crystal	symmetry	system	method	remark	result
cubic Ni6Zn2C	Fm-3m	-	PBEsol	-	lowest Γ-point phonon frequency excluding acoustic modes (imaginary reported as negative) 127.5 1/cm
In4AsSb3	C2/m	-	PET-OMat-S (machine-learned potential)	without LO-TO splitting	highest Γ-point phonon frequency 118 1/cm
hexagonal Zr3Nb2Sn3	P6_3/mcm	Cd replacing Sn (CdSn), substituted fraction x = 1/12	r²SCAN	-	a-axis length 8.367 angstrom; lattice parameter c 5.623 angstrom; mean distance between the dopant and its 11 nearest neighbours 3.014 angstrom; volume change per atom -0.114 %
monoclinic ZrPdGe	P2_1/m	(010) facet, t_film = 3.9 Å	v2-sregTM	-	VBM depth below vacuum 4.58 eV
tetragonal La2PdCu3As4	P-4m2	neutral O at an interstitial site (O_i), periodic cell with 30 atoms	r²SCAN	-	largest displacement magnitude among host-lattice atoms 0.587 angstrom
orthorhombic Ca2MgO3	Immm	-	HSE03	-	calculated E_gap 5.62 eV
tetragonal ZrFe4Ge2	P4_2/mnm	-	HSE06	doubtful	formation energy -0.25 eV atom⁻¹
β1-Cu3Al	-	Cd replacing Al (CdAl), substituted fraction x = 1/8	r2SCAN+SOC	-	DOS near EF (about ±0.4 eV) 0.262 states/eV per atom